Task: estimate the PBEsol on r2SCAN geometries result for the model's 2 Ru atoms bonded to eight Ru and one O in the electrode in a stack of a-Al$_2$O$_3$ between ruthenium (0001) contacts (remark: atoms' shifts narrowly missed their lab check; one small model of the interface; the stack has a lower, rebuilt form).
Answer: mean initial-state Ru 3d BE shift vs. the mean BE inside the electrode -0.10 eV, min. initial-state Ru 3d BE shift vs. the mean BE inside the electrode -0.18 eV and maximum initial-state ΔE$_B$(Ru 3d) relative to the mean E$_B$ inside the electrode -0.03 eV